DFT results

crystal; case; method; remark; result
Cu (110), bare; "MoO2Cl2 adsorbed on a full inhibitor layer of (dimethylamino)trimethylsilane (bound by SiMe3(NMe2) → SiC5H14N* + ½ H2; 1.9 per nm²), less one molecule per cell,, supercell area 1.08 nm², p_gas = 10 Pa"; transition-state theory on rev-vdW-DF2//r²SCAN+rVV10; "not checked against measurements; with estimated vibrations"; log10 of the equilibrium fractional coverage by the intact molecule, ignoring reactions (400 °C) -0.1
W (110), bare; "reaction HfCp2Me2 → Hf(C5H5)2Me* + Me* (HfCp2Me2 = bis(cyclopentadienyl)dimethylhafnium) at a full inhibitor layer of aniline (bound by aniline → C6H6N* + ½ H2; 2.7 per nm²), less one molecule per cell,, lateral cell area: 1.48 nm²"; rev-vdW-DF2//r²SCAN+rVV10; "not checked against measurements; a lower path may exist"; "transition-state energy (relative to the separated reactants) 0.08 eV; activation barrier (from the adsorbed state) 1.01 eV"
a-HfO2 slab with 6.7 surface OH per nm²; "tetrakis(dimethylamido)hafnium adsorbed on a full inhibitor layer of isopropanol (bound by iPrOH + OH* → C3H7O* + H2O; 5.0 per nm²), lateral cell area: 1.19 nm²"; ωB97M-V//r²SCAN+rVV10; "not checked against measurements; one patch of a glass that a learned potential made"; molecular adsorption energy (negative if bound) -0.85 eV
bare TiN(100); "reaction LaCp3 → C15H14La* + H* (by C-H scission, on the surface's metal atoms; LaCp3 = tris(cyclopentadienyl)lanthanum) at a full inhibitor layer of butanethiol (bound by BuSH → C4H9S* + ½ H2; 5.6 per nm²), 1.78 nm² cell"; r²SCAN+rVV10; "not checked against measurements; from a constrained structure, not a true saddle; other bonds change too; the inhibitors move aside, over an unknown barrier; the reference layer relaxed to a lower form"; "transition-state energy (relative to the separated reactants) 6.04 eV; activation barrier (from the adsorbed state) 6.76 eV; shift of the transition-state energy by the inhibitor (inhibited less uninhibited surface, each at its best site) 6.17 eV"
a-SiO2 slab with 4.1 surface OH per nm²; "dicarbonyl(cyclopentadienyl)(ethyl)ruthenium adsorbed on a full inhibitor layer of bis(dimethylamino)dimethylsilane (bound by SiMe2(NMe2)2 + H* → SiC4H12N* + C2H7N; 2.1 per nm²), supercell area 1.45 nm², p_gas = 10 Pa"; transition-state theory on ωB97M-V//r²SCAN+rVV10; "not checked against measurements; one patch of a glass that a learned potential made; the slab has a lower form; with estimated vibrations"; log10 of the equilibrium fractional coverage by the intact molecule, ignoring reactions (250 °C) -6.8
a-Al2O3 slab with 7.2 surface OH per nm²; reaction O-H* + Si3H8 → O-SiH2(SiH3)* + SiH4, supercell area 1.11 nm², p_gas = 10 Pa; transition-state theory on optB88-vdW//r²SCAN+rVV10; "r2SCAN+rVV10 missed its lab check on sticking probabilities; includes a surface proton's move; one patch of a glass that a learned potential made; other bonds change too; the slab has a lower form; with estimated vibrations"; Arrhenius activation energy of the reaction from the adsorbed state (250 °C) 1.10 eV
Ru (0001), bare; "reaction [C4H11O3Si]H* + HfCl4 → [C4H11O3Si]HfCl3* + HCl at a full inhibitor layer of butyltrihydroxysilane (bound by Si(nBu)(OH)3 → SiC4H11O3* + ½ H2; 5.1 per nm²), supercell area 1.57 nm², p_gas = 10 Pa"; transition-state theory on rev-vdW-DF2//r²SCAN+rVV10; "not checked against measurements; with estimated vibrations"; log10 of the rate constant of the reaction from the adsorbed state in s⁻¹ (250 °C) -1.2
Mo (110), bare; "reaction [C6H13S]* + MoCl5 → Cl* + [C6H13S]MoCl4* at a full inhibitor layer of hexanethiol (bound by HexSH → C6H13S* + ½ H2; 5.9 per nm²), supercell area 1.54 nm², p_gas = 10 Pa"; transition-state theory on r²SCAN+rVV10; "not checked against measurements; each molecule is taken to wait as the bound ion; from a constrained structure, not a true saddle; the top may be a constrained point on the way into the layer; with estimated vibrations"; log10 of the reverse rate constant in s⁻¹ (400 °C) -1.4
a-Si3N4 with an areal density of 4.3 per nm² for NH2 and 4.3 per nm² for NH; "reaction [C8H17O3P]H* + HfCl4 → [C8H17O3P]HfCl3* + HCl at a full inhibitor layer of octylphosphonic acid (bound by OctPO3H2 + NH2* → PC8H18O3* + NH3; 4.3 per nm²), less one molecule per cell,, supercell area 1.16 nm², p_gas = 10 Pa"; transition-state theory on r²SCAN+rVV10; "not checked against measurements; a chelated product may be lower; from a constrained structure, not a true saddle; its edge-sharing tetrahedra may be unusually reactive; one patch of a glass that a learned potential made; the reference layer relaxed to a lower form; the separated products may be too high; the slab has a lower form; the top may be a constrained point on the way into the layer; with estimated vibrations"; "log10 of the net rate per site in s⁻¹, ignoring competing reactions (150 °C) 0.1; log10 of the net rate per site in s⁻¹, ignoring competing reactions (250 °C) -0.1; log10 of the net rate per site in s⁻¹, ignoring competing reactions (350 °C) -0.1"